crystal, system, method, remark, result
"amorphous Si2N2O with surface coverages of 1.7 nm⁻² for NH2, 3.4 nm⁻² for OH and 3.4 nm⁻² for NH", "reaction O-H* + Si3H8 → O-SiH2(SiH3)* + SiH4, 1.18 nm² cell, gas at 10 Pa", transition-state theory on ωB97M-V//r2SCAN+rVV10, r2SCAN+rVV10 missed its lab check on sticking probabilities; its edge-sharing tetrahedra may be unusually reactive; one patch of a glass that a learned potential made; the slab has a lower form; with estimated vibrations, log10 of the rate constant of the reaction from the adsorbed state in s⁻¹ (250 °C) -4.1
"TiN(111) surface with a full O monolayer at bulk-continuation N sites, one in three O present as O-H", "reaction O-H* + MoO2Cl2 → O-MoOCl2(OH)* at a full inhibitor layer of trimethoxy(propyl)silane (bound by Si(nPr)(OMe)3 + H* → SiC5H13O2* + CH4O; 1.8 per nm²), 1.62 nm² cell, gas at 10 Pa", transition-state theory on optB88-vdW//r2SCAN+rVV10, "not checked against measurements; from a constrained structure, not a true saddle; the adsorbed precursor is ionized, so this holds only at about one per cell; with estimated vibrations", log10 of the rate constant of the reaction from the adsorbed state in s⁻¹ (400 °C) 11.8
bare Ru(0001), "reaction AlMe3 → C3H8Al* + H* (by C-H scission; AlMe3 = trimethylaluminium) at a full inhibitor layer of (dimethylamino)trimethylsilane (bound by SiMe3(NMe2) → SiC5H14N* + ½ H2; 1.9 per nm²), 1.57 nm² cell, gas at 10 Pa", transition-state theory on optB88-vdW//r2SCAN+rVV10, "not checked against measurements; from a constrained structure, not a true saddle; the inhibitors move aside, over an unknown barrier; the top may be a constrained point on the way into the layer; with estimated vibrations", log10 of the rate constant of the reaction from the adsorbed state in s⁻¹ (250 °C) 7.9
"SiOCH, modeled as methylated amorphous SiO2 with 2.8 Si-CH3 and 1.4 OH per nm²", "reaction Mo(PhEt)2 → Mo(PhEt)* + PhEt (Mo(PhEt)2 = bis(ethylbenzene)molybdenum), 1.45 nm² cell, gas at 10 Pa", transition-state theory on rev-vdW-DF2//r2SCAN+rVV10, "this method missed its lab check on sticking probabilities; a higher saddle may lie on the way; a lower path may exist; an approximate top, which may be no true saddle; one patch of a glass that a learned potential made; the saddle covers only part of the step; the saddle may be that of another motion; the slab may have a lower form; with estimated vibrations", log10 of the rate constant of the reaction from the adsorbed state in s⁻¹ (250 °C) -10.0
bare W(110), "reaction Mo(MeCp)(CO)2(NO) → O* + C8H7MoNO2* (Mo(MeCp)(CO)2(NO) = dicarbonyl(methylcyclopentadienyl)(nitrosyl)molybdenum) at a full inhibitor layer of (dimethylamino)trimethylsilane (bound by SiMe3(NMe2) → SiC5H14N* + ½ H2; 2.0 per nm²), 1.48 nm² cell, gas at 10 Pa", transition-state theory on rev-vdW-DF2//r2SCAN+rVV10, "not checked against measurements; from a constrained structure, not a true saddle; the inhibitors move aside, over an unknown barrier; the top may be a constrained point on the way into the layer; with estimated vibrations", log10 of the rate constant of the reaction from the adsorbed state in s⁻¹ (250 °C) 3.7
"model native oxide of Mo: a-MoO3, 4.1 OH nm⁻²", "reaction Mo(NMe2)4 → Mo(NMe2)3* + NMe2* (with one of the surface's O pulled off it and onto the Mo; Mo(NMe2)4 = tetrakis(dimethylamido)molybdenum), 1.46 nm² cell, gas at 10 Pa", transition-state theory on optB88-vdW//r2SCAN+rVV10, "r2SCAN+rVV10 missed its lab check on sticking probabilities; from a constrained structure, not a true saddle; its electronic state is in doubt; one patch of a glass that a learned potential made; with estimated vibrations", log10 of the rate constant of the reaction from the adsorbed state in s⁻¹ (250 °C) -6.4
amorphous Ta2O5 with 4.7 OH/nm², "reaction O-[C4H12NSi]* + Ru(EtCp)2 → O-Ru(EtCp)* + [C4H12NSi]EtCp (Ru(EtCp)2 = bis(ethylcyclopentadienyl)ruthenium) at a full inhibitor layer of bis(dimethylamino)dimethylsilane (bound by SiMe2(NMe2)2 + H* → SiC4H12N* + C2H7N; 3.1 per nm²), less one molecule per cell,, 1.27 nm² cell, gas at 10 Pa", transition-state theory on optB88-vdW//r2SCAN+rVV10, "not checked against measurements; from a constrained structure, not a true saddle; one patch of a glass that a learned potential made; the slab has a lower form; with estimated vibrations", log10 of the rate constant of the reaction from the adsorbed state in s⁻¹ (250 °C) -34.8
amorphous TiO2 with 4.1 OH per nm², "reaction Ru(tmm)(CO)3 → Ru(tmm)(CO)2* + CO (Ru(tmm)(CO)3 = tricarbonyl(trimethylenemethane)ruthenium) at a full inhibitor layer of 3-hexyne (bound by hexyne + H* → C6H11*; 2.7 per nm²), less one molecule per cell,, 1.46 nm² cell, gas at 10 Pa", transition-state theory on HSE06-D3(BJ)//r2SCAN+rVV10, not checked against measurements; an unconfirmed saddle; one patch of a glass that a learned potential made; with estimated vibrations, log10 of the rate constant of the reaction from the adsorbed state in s⁻¹ (250 °C) -3.4
amorphous Al2O3 with 7.2 OH per nm², "reaction SiH3(nBu) → SiH2(nBu)* + H* (SiH3(nBu) = butylsilane), 1.11 nm² cell, gas at 10 Pa", transition-state theory on ωB97M-V//r2SCAN+rVV10, r2SCAN+rVV10 missed its lab check on sticking probabilities; includes a surface proton's move; one patch of a glass that a learned potential made; the slab has a lower form; with estimated vibrations, log10 of the rate constant of the reaction from the adsorbed state in s⁻¹ (250 °C) 1.8
clean molybdenum (110) surface, "reaction [CH3O3S]* + MoO2Cl2 → Cl* + [CH3O3S]MoO2Cl* at a full inhibitor layer of methanesulfonic acid (bound by MeSO3H → CH3SO3* + ½ H2; 5.9 per nm²), 1.54 nm² cell, gas at 10 Pa", transition-state theory on rev-vdW-DF2//r2SCAN+rVV10, not checked against measurements; the top may be a constrained point on the way into the layer; with estimated vibrations, log10 of the rate constant of the reaction from the adsorbed state in s⁻¹ (400 °C) -1.8
"bare tetragonal W2N(001), of the β-Mo2N type", "reaction aniline → NHPh* + H* (by N-H scission, on the surface's metal atoms), 1.46 nm² cell, gas at 10 Pa", transition-state theory on optB88-vdW//r2SCAN+rVV10, r2SCAN+rVV10 missed its lab check on sticking probabilities; its electronic state is in doubt; the slab has a lower form; with estimated vibrations, log10 of the rate constant of the reaction from the adsorbed state in s⁻¹ (250 °C) 3.9
clean copper (111) surface, "reaction HfCp(NMe2)3 → Hf(C5H5)(NMe2)2* + NMe2* (HfCp(NMe2)3 = (cyclopentadienyl)tris(dimethylamido)hafnium) at a full inhibitor layer of butyl(dimethylamino)dimethylsilane (bound by SiMe2(nBu)(NMe2) → SiC8H20N* + ½ H2; 1.3 per nm²), 1.48 nm² cell, gas at 10 Pa", transition-state theory on rev-vdW-DF2//r2SCAN+rVV10, "not checked against measurements; the inhibitors move aside, over an unknown barrier; with estimated vibrations", log10 of the rate constant of the reaction from the adsorbed state in s⁻¹ (250 °C) -7.2
amorphous HfO2 with 6.7 OH per nm², "reaction WF6 → WF5* + F*, 1.19 nm² cell, gas at 10 Pa", transition-state theory on HSE06-D3(BJ)//r2SCAN+rVV10, r2SCAN+rVV10 missed its lab check on sticking probabilities; a higher saddle may lie on the way; includes a rearrangement of the surface; one patch of a glass that a learned potential made; other bonds change too, log10 of the rate constant of the reaction from the adsorbed state in s⁻¹ (250 °C) 6.3
a-Si3N4 slab terminated by NH2 (4.3 nm⁻²) and NH (4.3 nm⁻²), "reaction [C5H7O2]* + HfCp2Me2 → Me* + [C5H7O2]Hf(C5H5)2Me (HfCp2Me2 = bis(cyclopentadienyl)dimethylhafnium) at a full inhibitor layer of acetylacetone (enol) (bound by Hacac + NH2* → C5H7O2* + NH3; 3.4 per nm²), less one molecule per cell,, 1.16 nm² cell, gas at 10 Pa", transition-state theory on optB88-vdW//r2SCAN+rVV10, "not checked against measurements; from a constrained structure, not a true saddle; its edge-sharing tetrahedra may be unusually reactive; one patch of a glass that a learned potential made; the slab has a lower form; with estimated vibrations", log10 of the rate constant of the reaction from the adsorbed state in s⁻¹ (250 °C) -30.8
"Cu2O(100) model of the Cu native oxide, with 5.6 bridging OH sites per nm²", "reaction O-H* + Hf(MeCp)2Me(OMe) → O-Hf(MeCp)2(OMe)* + CH4 (Hf(MeCp)2Me(OMe) = methoxo(methyl)bis(methylcyclopentadienyl)hafnium), 1.43 nm² cell, gas at 10 Pa", transition-state theory on optB88-vdW//r2SCAN+rVV10, r2SCAN+rVV10 missed its lab check on sticking probabilities; with estimated vibrations, log10 of the rate constant of the reaction from the adsorbed state in s⁻¹ (250 °C) 3.5
amorphous WO3 with 4.1 OH per nm² (a model of tungsten's native oxide), "reaction C3H9OSi* + H2 → C3H10OSi + H* at a full inhibitor layer of (dimethylamino)trimethylsilane (bound by SiMe3(NMe2) + H* → SiC3H9* + C2H7N; 2.7 per nm²), 1.46 nm² cell, gas at 10 Pa", transition-state theory on ωB97M-V//r2SCAN+rVV10, r2SCAN+rVV10 missed its lab check on layers' densities and losses; one patch of a glass that a learned potential made; with estimated vibrations, log10 of the rate constant of the reaction from the adsorbed state in s⁻¹ (250 °C) -13.7